Calculated properties

| crystal | symmetry | theory | remark | result |
|---|---|---|---|---|
| α-N2O4 | - | r2SCAN+rVV10 | - | hole self-trapping energy 0.70 eV; depth of the self-trapped hole's level 1.80 eV |
| cubic Na2MoO4 | - | r²SCAN | - | hole self-trapping energy 0.64 eV; depth of the self-trapped hole's level 1.60 eV |
| rhombohedral ScAsO3 | R-3 | r2SCAN+rVV10 | - | hole self-trapping energy 0.44 eV; depth of the self-trapped hole's level 1.59 eV |
| orthorhombic Cs2C2O4 | Pbam | r2SCAN+rVV10 | - | hole self-trapping energy 1.21 eV; depth of the self-trapped hole's level 3.04 eV |
| triclinic Cs2Ta(O2)F5 | P1 | r2SCAN+rVV10 | - | hole self-trapping energy 1.44 eV; depth of the self-trapped hole's level 3.08 eV |
| trigonal Si2S3 | P-31m | r2SCAN+rVV10 | no self-trapped carrier was found | hole self-trapping energy 0.00 eV |
| monoclinic Cs2GaAlTi2O8 | P2_1 | r²SCAN | - | hole self-trapping energy 0.70 eV; depth of the self-trapped hole's level 1.74 eV |
| Y4Al4O11 | P1 | r²SCAN | no self-trapped carrier was found | hole self-trapping energy 0.00 eV |
| trigonal Li2AlHO2 | P-3m1 | r²SCAN | - | hole self-trapping energy 0.73 eV; depth of the self-trapped hole's level 3.82 eV |
| rhombohedral TlIO3 | R3m | r²SCAN | - | hole self-trapping energy 0.61 eV; depth of the self-trapped hole's level 1.91 eV |
| orthorhombic Li2ZnGeS4 | Pmn2_1 | r²SCAN | - | hole self-trapping energy 0.19 eV; depth of the self-trapped hole's level 0.88 eV |
| cubic Mg3Al2Si3O12 | Ia-3d | r²SCAN | - | hole self-trapping energy 1.09 eV; depth of the self-trapped hole's level 3.18 eV |
| triclinic KNaSb(AsF6)F4 | P1 | r2SCAN+rVV10 | - | hole self-trapping energy 1.70 eV; depth of the self-trapped hole's level 3.45 eV |
| tetragonal LiSiBO4 | I-4 | r²SCAN | - | hole self-trapping energy 1.11 eV; depth of the self-trapped hole's level 2.72 eV |
| KTiO(OH)3 | R-3 | r2SCAN+rVV10 | - | hole self-trapping energy 1.12 eV; depth of the self-trapped hole's level 2.81 eV; depth of the level of a hole self-trapped on O 2.81 eV |
| InGa3N4 | P-43m | r²SCAN | no self-trapped carrier was found | hole self-trapping energy 0.00 eV |